Computed values

| formula | case | functional | remark | result |
|---|---|---|---|---|
| a-InGaZnO4 (cooling rate 270 K/ps) | O atom (bonded to 1 In, 2 Ga and 1 Zn; 3.73 Å from the defect) at interstitial H (charge -1; as H on metal; nearest metals In at 1.8 Å, In at 2.8 Å, Zn at 3.1 Å, Ga at 3.1 Å and Zn at 3.3 Å) | r²SCAN | not checked against measurements; a learned potential made the glass; usually not the lowest form at this charge; without the cell's charged background, about 0.2 eV higher per unit of positive charge; with the core hole its sign may differ | initial-state O 1s core-level shift (CLS) from the mean O binding energy in the defect-free film 0.02 eV; O 1s binding energy shift without final-state effects, relative to the same atom in the absence of the defect 0.10 eV |
| BuSH adsorbed on Si(111), with one H on each top Si atom | adsorbed as the whole molecule, 0.87 per square nanometre | ωB97M-V//r2SCAN+rVV10 | not checked against measurements | adsorption energy, defined as E(adsorbate/surface) − E(surface) − E(free adsorbate) -0.42 eV |
| clean (111) surface of silver | etch step SF6(g) → 3 F (each on 2 Ag) + SF3 (near the surface, with no covalent bond to it), where the SF3 is held as a cation (SF6 breaking its S-F bond), cell area 1.15 nm² | r2SCAN+rVV10 | a structure isn't fully relaxed | atomic charge of the reacting Ag atom at the transition state from Bader analysis 0.11 e; atomic charge of the reacting S atom at the transition state from Bader analysis 3.10 e; atomic charge of the reacting F atom at the transition state from Bader analysis -0.60 e |
| reaction Ru(C6H6)* + O* → Ru(cyclo[CCHCHCHCHCH])* + OH* on Ru(10-11) | - | rev-vdW-DF2 | this method puts whole depositions too far uphill | ΔE of reaction with adsorbates at infinite separation 0.28 eV |
| gaseous RuO2I2⁻ | doublet, anion of: diiododioxoruthenium | r2SCAN-D4//ωB97X-D3(BJ) | - | E_elec(S = 3/2) − E_elec(S = 1/2) 0.14 eV |
| gaseous NiMe⁺ | triplet, cation of: methylnickel | r2SCAN-D4//ωB97X-D3(BJ) | the singlet is spin-contaminated, so the true gap is probably about twice this | S–T gap E_singlet − E_triplet (without ZPVE) 0.51 eV |
| amorphous oxide of Ga and Zn in the atomic ratio 1:1 | Ga atom (neighbours O at 1.88, 1.88 and 1.89 Å; nearest metal Zn at 2.94 Å; 1.81 Å from the defect) with the most spin in its sphere at an O vacancy (charge +1; the missing O was bonded to 2 Ga and 1 Zn; nearest metals Ga at 1.8 Å, Zn at 2.5 Å, Ga at 2.7 Å, Zn at 3.6 Å and Ga at 3.7 Å) | LAK on r2SCAN geometries | not checked against measurements; a learned potential made the glass; the isotropic part lacks core polarization; this form is never the stable one in HSE06 | Fermi contact term of the ⁶⁹Ga nucleus 3550 MHz; ⁶⁹Ga hyperfine tensor principal component with the smallest absolute value 3466 MHz; intermediate-magnitude principal value of the ⁶⁹Ga hyperfine tensor 3467 MHz; largest-magnitude ⁶⁹Ga A-tensor principal component 3715 MHz |
| rutile tin dioxide | Li on the Sn site, [defect] = 1×10²⁰ cm⁻³, q = -3, ignoring scattering from mobile carriers | HSE06 (partly with r2SCAN force constants) + T-matrix and Boltzmann transport | the same calculation in r2SCAN missed its lab check on dopants that give free carriers | average mass-only phonon-defect scattering rate at 1.5 THz 0.60 ns⁻¹; average mass-only phonon-defect scattering rate at 2 THz 1.9 ns⁻¹; average mass-only phonon-defect scattering rate at 3 THz 9.4 ns⁻¹; average mass-only phonon-defect scattering rate at 4 THz 29 ns⁻¹; average mass-only phonon-defect scattering rate at 6 THz 64 ns⁻¹; average mass-only phonon-defect scattering rate at 8 THz 32 ns⁻¹ |
| isolated neutral S–Tc atom pair | lowest-energy state found, classical scattering from the repulsive branch, as a function of c.m. collision energy | scalar-relativistic CCSD(T) | not checked against measurements | momentum transfer cross-section σ_mt at a collision energy of 100 eV 3.75 Å²; momentum transfer cross-section σ_mt at a collision energy of 300 eV 2.34 Å²; momentum transfer cross-section σ_mt at a collision energy of 1000 eV 1.19 Å²; momentum transfer cross-section σ_mt at a collision energy of 3000 eV 0.575 Å² |
| Al(CH3CH(CH2)CH3)3 adsorbed on Al/Ni-terminated NiAl(110) precovered with 1.8 (Cp) per nm² | A = 1.64 nm² | optB88-vdW//rev-vdW-DF2 | the same calculation in rev-vdW-DF2 missed its lab check on clean surfaces; an adsorbed state may be short-lived | energy of adsorption (negative = exothermic) -1.37 eV |
| a-In–Ga–Zn–O with cation ratio In:Ga:Zn = 1:1:4 | O atom (bonded to 1 In and 3 Zn; 3.00 Å from the defect) at an O vacancy holding two H (charge 0; as two H on metals; the missing O was bonded to 1 Ga and 2 Zn; nearest metals Zn at 1.8 Å, Zn at 1.9 Å, Ga at 2.4 Å, Zn at 3.3 Å and Ga at 3.3 Å) | LAK on r2SCAN geometries | such values missed their lab check; a learned potential made the glass | ¹⁷O NMR quadrupolar coupling parameter C_Q 1.52 MHz |
| C at the Σ9 (114)[1-10] symmetric tilt grain boundary in bcc Mo | areal solute density 1.19 atoms/nm² | r²SCAN | this method missed its lab check | minimum segregation energy over all sites, relative to the most stable bulk Mo site (negative if bound) -2.74 eV |
| amorphous Ga2O3 | O atom (bonded to 4 Ga; 3.38 Å from the defect) at interstitial H (charge -1; as a hydroxyl; nearest metals Ga at 2.4 Å, Ga at 2.6 Å, Ga at 2.7 Å, Ga at 2.8 Å and Ga at 2.9 Å) | r²SCAN | not checked against measurements; a learned potential made the glass; metals trap two of the electrons, and in HSE06 such forms are almost never as stable as charge +1; includes a lasting rearrangement of the glass; without the cell's charged background, about 0.2 eV higher per unit of positive charge; with the core hole its sign may differ | initial-state O 1s core-level shift (CLS) from the mean O binding energy in the defect-free film 0.14 eV; O 1s binding energy shift without final-state effects, relative to the same atom in the absence of the defect -0.40 eV |
| uncovered monoclinic ZrO2 (-111) | reaction Zr* + Hacnac(g) → Zr(acnac)* + H* (on O) (acnac = 4-iminopent-2-en-2-olate) at a top Zr atom (originally bonded to 6 O), cell area 1.33 nm² | r2SCAN+rVV10 | not checked against measurements | ligand uptake energy (negative = exothermic) -2.37 eV |
| gaseous Ru(allyl)(CO) | name: (allyl)(carbonyl)ruthenium | ωB97M-V//ωB97X-D3(BJ) | - | cation relaxation energy (E_relaxed − E_neutral geometry) -0.65 eV |
| germanium | S-N pair (S(Ge)–N(Ge)), at the measured lattice, charge +1, atom: N with 3 Ge at 1.94 to 1.95 Å, part of the defect | r²SCAN | - | ground-state Bader charge of N -1.37 e |
| gaseous As(SH) | name: (sulfanyl)arsenic | ωB97M-V without VV10//ωB97X-D3(BJ) | not checked against measurements | rotationally averaged electronic polarisability in the static limit 8.14 Å3 |
| amorphous In-Zn oxide (In:Zn = 1:5) | In atom (neighbours O at 2.04, 2.10, 2.17 and 2.33 Å; H at 1.80 and 2.35 Å; nearest metal Zn at 2.98 Å; 1.8 Å from the defect) at an O vacancy holding two H (charge 0; as two H on metals; the missing O was bonded to 3 In; nearest metals In at 2.0 Å, In at 2.3 Å, In at 2.8 Å, Zn at 3.5 Å and Zn at 3.6 Å) | HSE06 ΔSCF on r2SCAN geometries | not checked against measurements; a learned potential made the glass | indium 3d core-level binding energy minus its mean value in the film without defects 0.01 eV |
| wurtzite ZnO with Mg on 50% of the cation sites | (0001) film at -3% biaxial strain, one quasi-random Zn24Mg24O48 cell, single domain | r²SCAN | the same calculation in r2SCAN+rVV10 missed its lab check | effective piezoelectric coefficient d33,f of a clamped film along the film normal 4.11 pm/V |
| zinc blende Si0.5Ge0.5 | Cu interstitial defect, an ordered alloy, charge 0, spin 1/2, about Td symmetry, nucleus: Cu with 4 Si at 2.45 Å and 6 Ge at 2.80 to 2.81 Å, part of the defect and with the most spin | DD-PBE0 on HSE06 geometries | not checked against measurements; probably depends on the cell's size | copper-63 quadrupolar coupling constant 0.00 MHz |
| S in place of one Rh atom 4.5 Å below the stepped Rh(211) surface | - | rev-vdW-DF2 | this method missed its lab check on pure metals; run without spin, though it may be magnetic | energy to replace one rhodium atom with sulfur, using gaseous H2S minus H2 as the source and solid rhodium as the sink 1.09 eV |
| pseudomorphically strained Au thin film on an adsorbate-free ZrN(100) substrate | - | r2SCAN+rVV10 | - | epitaxial strain vs. relaxed fcc (100) of the film material (tension > 0) 11.6 %; epitaxial strain relative to bcc (100) at the same volume per atom (positive = tensile) -0.6 % |
| gaseous SnOCl⁻ | singlet, anion of: chlorooxotin | ωB97X-D3(BJ) | - | Sn Hirshfeld charge 0.10 e; O Hirshfeld charge -0.64 e; Cl Hirshfeld charge -0.47 e |
| rutile modification of TiO2 | (101) film strained 50% of the way to the lattice of WO2, space group P1, the ideal rutile cell's axes, single domain at 0 K and fixed strain | LDA | the same calculation in r2SCAN+rVV10 missed its lab check; undoped rutile TiO2 comes out much too soft | lowest principal static k-value 140; intermediate principal static relative permittivity 232; static dielectric constant ε_s (largest principal component) 600 |